Calculated properties

[DFT-r2SCAN] Al substituting for W at the coincidence interface of tetragonal WSi2(110) with N-terminated TiN(111), one solute atom per 0.71 nm², matched at 4:9 surface cells, rotated by 0.2°, TiN strained by 1.2% and 0.4% (remark: not checked against measurements; an idealized interface, with no sites tried inside the TiN; the fracture surfaces are metastable): free-surface segregation energy from a substitutional site in bulk WSi2 (negative if bound) (solute on the WSi2 fracture surface) = -4.75 eV